First-principles data

trirutile zinc tantalate; hybrid DFT (HSE06); computed minimum vertical band gap: 4.455 eV; vs expt.: ZnTa2O6 (Pbcn): band gap = 4.36 eV
Al6PSb5 (P3m1); DFT (r2SCAN); effective mass of electrons: 0.19 m0